{"compound": "rutile TiO2", "space_group": "P42/mnm", "system": "+1% biaxial strain in the (001) plane, other dimensions held", "method": "GFN1-xTB (tight binding)", "remark": "without LO-TO splitting", "ω_max(Γ) [cm-1]": 645, "lab value": "unstrained TiO2 (rutile, P42/mnm): highest zone-centre phonon = 826 cm⁻¹ (B2g, highest Raman-active mode)"}
{"compound": "CrNbCN", "space_group": "R3m, rhombohedral", "method": "DFT (PBE)", "ΔHf [eV/atom]": -0.5}
{"compound": "Ag5AuSn2", "space_group": "Pmm2, orthorhombic", "system": "on the lattice of Ag5CuSn2", "method": "DFT (PBEsol)", "calculated band-gap energy [eV]": 0.0}
{"compound": "In3GaTe2Se2", "space_group": "P3m1", "system": "+1.6% biaxial strain in the (0001) plane", "method": "HSE06@PBE", "remark": "doubtful: a single step from semilocal orbitals may not be sound here", "calculated min. direct gap [eV]": 0.308}
{"compound": "hafnium diselenide", "space_group": "Pa-3, cubic", "method": "CHGNet 0.3.0+D3(BJ) (machine-learned potential)", "bulk modulus K [GPa]": 132}
{"compound": "InAlO3", "space_group": "P63/mmc", "method": "GW (G0W0 from PBE)", "calculated band-gap energy [eV]": 4.1}
{"compound": "In5PAs4", "space_group": "R3m, rhombohedral", "method": "r2SCAN meta-GGA", "ΔHf [eV/atom]": -0.4}
{"compound": "ZrAlInC", "space_group": "P-6m2", "method": "PET-OMat-S (machine-learned potential)", "softest optical mode frequency at q = 0 (negative if unstable) [cm-1]": -26.44}
{"compound": "chalcopyrite cadmium germanium arsenide", "space_group": "I-42d, tetragonal", "method": "SevenNet-l3i5+D3(BJ) (machine-learned potential)", "ΔHf [eV/atom]": 0.0, "lab value": "formation enthalpy = -64.8 kJ/mol"}
{"compound": "TiZrO4", "space_group": "R-3m, rhombohedral", "system": "at 10 GPa", "method": "r2SCAN meta-GGA", "V/N [A^3/atom]": 10}
{"compound": "MnFeNi", "space_group": "P3m1, trigonal", "method": "SevenNet-0 (machine-learned potential)", "ΔHf [eV/atom]": 0.0}
{"compound": "CoRu2P2O10", "space_group": "P2_1/c, monoclinic", "method": "r2SCAN meta-GGA", "calculated band gap on the k-point mesh, which may exceed the true gap (0 if below 0.1 eV) [eV]": 0.00}